Calculated properties

crystal & case & method & remark & reaction energy of the ligand's uptake [eV] \\
\hline
hexacoordinate site on the (01-12) face of GaF$_3$ & reaction Ga(HCOO)* + F* + HCOOH(g) → Ga(HCOO)2* + HF(g) at a top Ga atom (originally bonded to 6 F), 2.01 nm² supercell & r2SCAN+rVV10 & not checked against measurements; a state may be metastable & -0.45 \\
α-AlF$_3$(01-12) at the hexacoordinated surface site & reaction Al(NMe2)2* + F* + Ga(NMe2)3(g) → Al(NMe2)3* + GaF(NMe2)2(g) at a top Al atom (originally bonded to 6 F), 1.92 nm² supercell & r2SCAN+rVV10 & not checked against measurements; a state may be metastable & 0.56 \\
m-ZrO$_2$(-111) fluorinated to 18.0 F per nm² & reaction Zr* + NMe3(g) → Zr(NMe3)* at a top Zr atom (originally bonded to 6 F; already out on the surface, 6.4 Å from its lattice site), reconstructed surface, 1.33 nm² cell & rev-vdW-DF2//r2SCAN+rVV10 & not checked against measurements; the surface has many rebuilt forms, and lower ones may exist; the surface is metastable, as it has a lower form & -1.55 \\
β-ZrF$_4$(100) with one extra ZrF$_4$ unit & reaction Zr* + F* + iPrOH(g) → Zr(OiPr)* + HF(g) at the added Zr atom (originally bonded to 6 F), 1.54 nm² supercell & HSE06-D3(BJ)//r2SCAN+rVV10 & not checked against measurements & 0.01 \\
fluorinated α-Al$_2$O$_3$(0001) with 10.2×10¹⁴ F/cm² & reaction Al(HCOO)* + F* + HCOOH(g) → Al(HCOO)2* + HF(g) at a top Al atom (originally bonded to 3 F and 3 O), reconstructed surface, 1.37 nm² cell & ωB97M-V//r2SCAN+rVV10 & not checked against measurements; the surface has many rebuilt forms, and lower ones may exist & -0.34 \\